Simulation summary

- Na3Cu2AuC6 (#12): optB88-vdW (remark: doubtful) direction-averaged hole mass mh (harmonic mean) 1.189 m_0
- LiSr2NSe (P4/mmm): DFT-r2SCAN direction-averaged hole mass mh (harmonic mean) 0.791 m_0
- BeZnGe2P2As2 (P1): MS-PBEl direction-averaged hole mass mh (harmonic mean) 0.230 m_0, BeGePAs–ZnGePAs mixing energy (Cc endmembers as reference) 10.29 meV per atom
- CaIn2PbBr6 (#146): DFT-r2SCAN direction-averaged hole mass mh (harmonic mean) 2.510 m_0